Calculated properties

Q: What does r2SCAN+rVV10 give for the band of the antisymmetric C-H stretch of CH3 bonded to O (4 modes per cell) at the reacting site after the step O-Hf(OMe)3* + H2S → O-Hf(OMe)2(SH)* + MeOH (earlier: Hf(OMe)4 monomer binds at O-H and loses OMe as MeOH) on low-cristobalite SiO$_{2}$(101) (single-silanol coverage: 4.9 nm⁻²) (A$_{cell}$ = 1.6 nm²) (remark: such values missed their lab check in r2SCAN+rVV10; the product may have lower forms)?
A: The lowest harmonic frequency in the band is 3060 cm-1 and the harmonic wavenumber of the highest mode in the band is 3073 cm-1.